First-principles data

r2SCAN predicts that Ag at the Σ11 [1-10] symmetric tilt grain boundary with (113) boundary plane in fcc Rh (substituted for Rh, areal solute concentration 8.35 atoms/nm²) has a minimum Ag-Ag internuclear distance of 2.69 angstrom, a shortest silver-rhodium distance of 2.72 angstrom, a Bader charge of the Ag solute of 0.07 e and a normal expansion relative to the clean grain boundary of 0.16 angstrom.